[r2SCAN+U] Co3Zn2O8 (P6_3mc): stiffness coefficient c11 = 340 GPa, stiffness coefficient c12 = 135 GPa, stiffness coefficient c13 = 118 GPa, stiffness coefficient c33 = 225 GPa, stiffness coefficient c44 = 45.3 GPa
[r2SCAN+rVV10] PdBiTe (P2_13) (remark: metallic, and in good metals electrons carry most of the heat): ratio of bulk to shear moduli (K/G) = 2.71, longitudinal acoustic velocity = 3.60 km s⁻¹, shear wave velocity = 1.79 km s⁻¹, average speed of sound = 2.01 km s⁻¹, ΘD = 205 K, minimum lattice thermal conductivity = 0.47 W m⁻¹ K⁻¹
[r2SCAN meta-GGA] VCoB (Pmma): ΔHf = -0.6 eV per atom
[r2SCAN+rVV10] CdCs6Br8 (Fm-3m): Cd–Br nearest-neighbor distance = 2.83 Å, Cs–Br nearest-neighbor distance = 3.54 Å